Experimentally, bulk ZnS0.5Te0.5 (alloy) has a band gap of 2.36 eV. We ran hybrid DFT (HSE06) on the (11-20) surface of Zn2STe (P3m1) (8.1 Å film) and found that its computed bandgap energy is 2.95 eV.
We ran PBE+D3(BJ) on a nanosheet of nickel dibromide (#166) (2 layers) and found that its ionisation energy is 5.91 eV.
We ran hybrid DFT (HSE06) on Ge_Al (site 3 of 3) in Mg₂GaAl₃O₈ (#1) (1 in 6) (remark: doubtful) and found that its total magnetization of the cell is 0.500 Bohr magnetons and its largest atomic spin magnetic moment is 0.183 Bohr magnetons.
When the (110) ordered W₀.₆Mo₀.₄ surface (#139) (6.7 Å film) is calculated with DFT-PBEsol, the average nearest-neighbor distance ⟨dNN⟩ is 2.658 Å, the separation of the film's two opposite outermost atomic planes is 4.311 Å and the closest atom–atom distance is 2.653 Å.